Computed values

With LDA, we obtain for an AP-stacked WSe$_2$/MoSe$_2$ vdW heterobilayer (bottom → top, AbA BaB) (sites lettered from the bottom, anions in capitals, strained to a common lattice, in an applied vertical field D/ε0, positive upward, atoms held fixed, steps are vacuum above minus below, without the applied field's own drop) (remark: not checked against measurements) an electrostatic potential step at -2 V/nm of -2293.3 mV, an electrostatic potential step at -1 V/nm of -1168.9 mV, an electrostatic potential step at -0.4 V/nm of -494.2 mV, an electrostatic potential step at 0 V/nm of -44.8 mV, an electrostatic potential step at 0.4 V/nm of 404.8 mV and an electrostatic potential step at 1 V/nm of 1079.1 mV.
With LDA, we obtain for a 4-layer stack of H-MoTe2 in AbA BcB CaC AbA stacking (stacking order: bottom → top, anions: uppercase, applied field: D/ε0 out of plane, positive direction: up, geometry: fixed, step: top vacuum − bottom vacuum, bare field drop: excluded) (remark: not checked against measurements) an electrostatic potential step at -2 V/nm of -5276.1 mV, an electrostatic potential step at -1 V/nm of -2742.3 mV, an electrostatic potential step at -0.4 V/nm of -1222.4 mV, an electrostatic potential step at 0 V/nm of -209.0 mV, an electrostatic potential step at 0.4 V/nm of 804.3 mV and an electrostatic potential step at 1 V/nm of 2324.0 mV.
With r2SCAN+rVV10, we obtain for double-layer WSSe with AbA BcB stacking order and Se-terminated outer surfaces (planes Se, W, S, S, W, Se) (stacking order: bottom → top, anions: uppercase, applied field: D/ε0 out of plane, positive direction: up, geometry: fixed, step: top vacuum − bottom vacuum, bare field drop: excluded) (remark: not checked against measurements) an electrostatic potential step at -2 V/nm of -2192.7 mV, an electrostatic potential step at -1 V/nm of -1128.0 mV, an electrostatic potential step at -0.4 V/nm of -489.3 mV, an electrostatic potential step at 0 V/nm of -63.4 mV, an electrostatic potential step at 0.4 V/nm of 362.5 mV and an electrostatic potential step at 1 V/nm of 1001.2 mV.
Calculations on an α-In2Se3-type monolayer of In2S3 in its polar form (the polar form is taken with its fourfold metal below and sixfold above, in an applied vertical field D/ε0, positive upward, atoms held fixed, steps are vacuum above minus below, without the applied field's own drop) with PBEsol (remark: not checked against measurements) yield an electrostatic potential step at -2 V/nm of -3056.0 mV, an electrostatic potential step at -1 V/nm of -2278.0 mV, an electrostatic potential step at -0.4 V/nm of -1811.0 mV, an electrostatic potential step at 0 V/nm of -1499.6 mV, an electrostatic potential step at 0.4 V/nm of -1188.2 mV and an electrostatic potential step at 1 V/nm of -720.7 mV.
With LDA, we obtain for a 3-layer stack of WSe2 in AbA BcB CaC stacking (sites lettered from the bottom, anions in capitals, in an applied vertical field D/ε0, positive upward, atoms held fixed, steps are vacuum above minus below, without the applied field's own drop) (remark: not checked against measurements) an electrostatic potential step at -2 V/nm of -3505.9 mV, an electrostatic potential step at -1 V/nm of -1819.0 mV, an electrostatic potential step at -0.4 V/nm of -807.1 mV, an electrostatic potential step at 0 V/nm of -132.6 mV, an electrostatic potential step at 0.4 V/nm of 542.0 mV and an electrostatic potential step at 1 V/nm of 1553.8 mV.
Calculations on a 3-layer stack of WS2 in AbA BcB CaC stacking (sites lettered from the bottom, anions in capitals, in an applied vertical field D/ε0, positive upward, atoms held fixed, steps are vacuum above minus below, without the applied field's own drop) with LDA (remark: not checked against measurements) yield an electrostatic potential step at -2 V/nm of -3264.1 mV, an electrostatic potential step at -1 V/nm of -1711.5 mV, an electrostatic potential step at -0.4 V/nm of -780.1 mV, an electrostatic potential step at 0 V/nm of -159.1 mV, an electrostatic potential step at 0.4 V/nm of 461.9 mV and an electrostatic potential step at 1 V/nm of 1393.3 mV.
With r2SCAN+rVV10, we obtain for a van der Waals stack of 4 MoSe$_2$ layers ordered AbA, BcB, CaC, AbA from the bottom up (stacking order: bottom → top, anions: uppercase, applied field: D/ε0 out of plane, positive direction: up, geometry: fixed, step: top vacuum − bottom vacuum, bare field drop: excluded) (remark: not checked against measurements) an electrostatic potential step at -2 V/nm of -4618.1 mV, an electrostatic potential step at -1 V/nm of -2382.6 mV, an electrostatic potential step at -0.4 V/nm of -1041.9 mV, an electrostatic potential step at 0 V/nm of -148.1 mV, an electrostatic potential step at 0.4 V/nm of 745.7 mV and an electrostatic potential step at 1 V/nm of 2086.3 mV.
Calculations on a parallel bilayer of WSi2N4 in AbBcBbA BcCaCcB stacking (sites lettered from the bottom, anions in capitals, in an applied vertical field D/ε0, positive upward, atoms held fixed, steps are vacuum above minus below, without the applied field's own drop) with r2SCAN+rVV10 (remark: not checked against measurements) yield an electrostatic potential step at -2 V/nm of -2928.8 mV, an electrostatic potential step at -1 V/nm of -1397.5 mV, an electrostatic potential step at -0.4 V/nm of -478.8 mV, an electrostatic potential step at 0 V/nm of 133.7 mV, an electrostatic potential step at 0.4 V/nm of 746.3 mV and an electrostatic potential step at 1 V/nm of 1665.1 mV.
With r2SCAN+rVV10, we obtain for parallel-stacked bilayer BN (Ab Bc registry) (stacking order: bottom → top, anions: uppercase, applied field: D/ε0 out of plane, positive direction: up, geometry: fixed, step: top vacuum − bottom vacuum, bare field drop: excluded) (remark: not checked against measurements) an electrostatic potential step at -2 V/nm of -709.3 mV, an electrostatic potential step at -1 V/nm of -297.1 mV, an electrostatic potential step at -0.4 V/nm of -49.9 mV, an electrostatic potential step at 0 V/nm of 115.1 mV, an electrostatic potential step at 0.4 V/nm of 280.0 mV and an electrostatic potential step at 1 V/nm of 527.5 mV.